Simulation summary

According to DFT (LDA), C2 Si1 Zr1 (Cm, #8) (at a pressure of 6 GPa) (remark: doubtful: the gap is so narrow that the bands may be inverted) has a direction-averaged hole mass m$_h$ (harmonic mean) of 1.570 m_e. According to DFT-PBEsol, S1 Te1 Zn2 (P3m1, #156) (remark: doubtful: the gap is so narrow that the bands may be inverted) has a direction-averaged hole mass m$_h$ (harmonic mean) of 0.210 m_e.